crystal & space group & case & functional & remark & result \\
\hline
Ru$_{9}$Co & P-6m2 & - & DFT-r2SCAN & - & total magnetic moment per atom 0.2 Bohr magnetons per atom \\
FeGaAl & I4mm & at p = 4 GPa & DFT-HSE06 & - & computed minimum direct band gap 1.527 eV \\
Ca$_{5}$PdAg$_{4}$ & P4/mmm & - & DFT-HSE06 & - & ΔE$_{f}$ -0.4 eV per atom \\
ErV$_{2}$ & P6/mmm & - & DFT-PBEsol & - & softest optical mode frequency at q = 0 (negative if unstable) -56.22 cm⁻¹ \\
TaPd$_{2}$Cu & I4/mmm & - & DFT-PBEsol & - & DOS near E$_{F}$ (about ±0.2 eV) 0.504 states/eV per atom; ⟨v$_{F}$⟩ 2.812 10⁵ m/s; modulus of rigidity (Hill average) 81.03 GPa; isotropic Young's modulus in the Voigt–Reuss–Hill (VRH) scheme 217.1 GPa; C$_{11}$ 274.9 GPa; C$_{12}$ 217.2 GPa \\
YCuS$_{2}$ & C2/m & - & DFT-HSE06 & - & computed energy gap 2.6 eV \\
Ga7P2N4Sb & R3m & - & DFT-HSE06 & - & DOS near E$_{F}$ (about ±0.4 eV) 0.098 states/eV per atom \\
Mg$_{2}$ScMoO$_{6}$ & C2/m & - & DFT-HSE06 & - & maximum atom-resolved spin moment 0.854 μB \\
WRh7 & Fm-3m & - & DFT-PBEsol & - & ΔE$_{f}$ -0.1 eV per atom \\
BeHgCuSe$_{3}$ & Imm2 & - & DFT-HSE06 & - & computed energy gap 0.0 eV \\
SiC2O4 & C2/c & - & rev-vdW-DF2 & - & average volume per atom 13 A^3/atom \\
W5Mo4 & I4/mmm & +3% uniaxial strain along [110] & DFT-r2SCAN & - & DOS near E$_{F}$ (about ±0.2 eV) 0.464 states/eV per atom; strain energy 15.51 meV atom⁻¹; stress along the uniaxial loading direction (positive for tension) 10.49 GPa \\
ordered W$_{1.5}$Mo$_{1.5}$Pt & P-4m2 & -1.2% equibiaxial strain in (001) & optPBE-vdW & - & DOS near E$_{F}$ (about ±0.2 eV) 0.843 states/eV per atom; strain energy 4.246 meV atom⁻¹; average in-plane stress (tensile positive) -3.364 GPa \\
C$_{3}$H$_{5}$N$_{5}$ & P2$_{1}$/c & at p = 1 GPa & HSE06+D3(BJ) & - & computed minimum direct band gap 4.974 eV \\
Nb2FeIr & P4/mmm & - & DFT-r2SCAN & doubtful & total magnetic moment per atom 0.5 Bohr magnetons per atom \\
LaTaN$_{2}$O & Fmmm & - & DFT-HSE06 & - & average volume per atom 13 A^3/atom \\